Compound & Space group & Case & Theory & Remark & Result \\
\hline
InGa4BP6 & P3m1 & neutral Ga-on-In antisite, 48-atom cell & HSE06 & - & computed largest gap near E$_F$ 1.120 eV; computed HOMO-LUMO energy gap ΔE$_{HL}$ 1.120 eV \\
β-GaN & - & Co$_{\mathrm{Ga}}$ center, 1 in 16 & r2SCAN & doubtful: the run may have ended in a false, metastable or unconverged electronic or spin state & ΔE$_{sub}$ 2.84 eV \\
ZrTiTe$_4$ (zirconium titanium telluride) & P2/m & Sn$_{\mathrm{Te}}$ center (next to 1 Ti and 2 Zr), 1 in 16 & r2SCAN & doubtful: it includes the strain energy of another functional's geometry & ΔE$_{sub}$ 2.33 eV \\
intermetallic Mg$_3$Pd$_2$In & P4/mmm & (110) surface plane, 4.4 Å film & HISS & - & computed energy gap 0.00 eV \\
IrNi6Cu5 & Immm & - & PBEsol & - & cell parameter a 3.533 angstrom; b-axis length 7.075 angstrom; c-axis lattice parameter 10.63 angstrom; density 10.78 g/cm^3; average nearest-neighbor distance 2.476 angstrom; average distance d$_{avg}$ from Cu to the 12 nearest atoms 2.500 angstrom \\
Y4CS3 & I4/mmm & (100) surface, 5.4 Å film & r2SCAN+D3(BJ) & - & electronic density of states near the Fermi level (within about 0.2 eV) 0.374 states/eV per atom \\
In3Ga3As4Sb2 & Pmm2 & neutral In vacancy (site 2 of 3), 24-atom cell, from the pure elements & r2SCAN & - & E$_f$ 2.50 eV \\
Sr2TiGaO6 & Fm-3m & neutral O vacancy, 30-atom cell, from the pure elements & MACE-MPA-0 (machine-learned potential) & - & E$_f$ -0.28 eV \\